PBEsol predicts that As1 Be2 Li2 P1 (P-6m2) has a bulk modulus of 55 GPa.
r2SCAN predicts that Al5 As4 Sb1 (I-4m2) has a density of 3.832 g/cm³, a mean distance to the nearest neighbour of 2.489 Å, a lattice constant a of 4.087 Å, a lattice constant c of 28.87 Å and a mean distance from the Al site to its 4 nearest neighbours of 2.503 Å.
HSE03 gives La3 N1 Zn1 (P4/mmm) a computed band gap of 0.00 eV.
WC predicts that Ca1 O5 Ti2 (Pmmn) has a formation energy of -3.37 eV per atom.
PET-OMAD-S (machine-learned potential) gives As1 Ga5 P1 Sb3 (Imm2) a lowest optical phonon at the zone centre (negative if imaginary) of 44.79 cm⁻¹, a mean lattice thermal conductivity at 300 K of 12.72 W/(m K) and a mean lattice thermal conductivity at 300 K with a single isotope of each element of 12.89 W/(m K).
HSEsol+SOC predicts that YNi2Al (P4/mmm) has a density of states within about 0.2 eV of the Fermi level of 0.421 states/eV per atom and a mean Fermi velocity of 6.064 10⁵ m/s.
r2SCAN predicts that Cd2 Mg2 Te5 Zn1 (R3m) has a lowest optical phonon at the zone centre (negative if imaginary) of 21.67 cm⁻¹, a mean lattice thermal conductivity at 300 K of 4.784 W/(m K), a lattice thermal conductivity across the c axis at 300 K of 5.247 W/(m K), a lattice thermal conductivity along the c axis at 300 K of 3.858 W/(m K) and a mean lattice thermal conductivity at 300 K with a single isotope of each element of 4.903 W/(m K).
DD-RSH-CAM predicts that In2 Li1 Na1 Se4 (I-4) (same cell size and shape as NaLiGa2Se4) has a computed smallest direct gap of 3.255 eV.
PET-OMAD-S (machine-learned potential) gives Al3 Cu3 Nb1 Ta1 (P4mm) a formation energy of -0.07 eV per atom.
HSE06 gives B2 VRu (Pm-3m) (-1.5% (110) biaxial strain) a computed band gap of 0.00 eV. In experiments on unstrained VRu (CsCl type, Pm-3m), the band gap is 0 eV (a metal, no gap).
PBEsol predicts that dinickel germanide (Ni2Ge) (P63/mmc) (+1% (0001) biaxial strain) (remark: without LO-TO splitting) has a highest zone-center phonon frequency of 283 cm⁻¹.
HSE06 predicts that Ge1 Ta1 W1 (P4/nmm) (same cell size and shape as TaVGe) has a computed band gap of 0.00 eV.
RPA@r2SCAN predicts that Cd1 N2 Si1 (I-4m2) has a formation energy of 0.51 eV per atom.
r2SCAN predicts that Se3 Sr1 (Pc) has a lattice constant a of 5.363 Å, a lattice constant b of 7.415 Å, a lattice constant c of 7.513 Å, a density of 4.635 g/cm³, a mean distance to the nearest neighbour of 2.570 Å and a β of the conventional cell of 128.9 °.
MVS predicts that Ag1 In1 Mn1 Se3 (P1) has a net magnetic moment of 0.00 μB per atom.
HSE06 predicts that KGaO2 (Pna21) has a computed smallest direct gap of 4.884 eV.